| crystal | symmetry | functional | volume [A^3/atom] |
|---|---|---|---|
| TlTaN2Br6 | Cm | r2SCAN+rVV10 | 27.9 |
| Ni3In4Ga | R-3m | r2SCAN | 17.4 |
| GdMgPtPb | F-43m | r2SCAN+rVV10 | 21.9 |
| CsAuO2 | Cmcm | r2SCAN+rVV10 | 23.6 |
| RbVWBr6 | P-6m2 | r2SCAN+U+rVV10 | 33.6 |
| LaMg2TaO6 | P2_1 | r2SCAN | 11.8 |
| Li4Sb2S7 | C2 | r2SCAN | 23.8 |
| Ba2SrAg3P3 | P3m1 | HSEsol | 24.3 |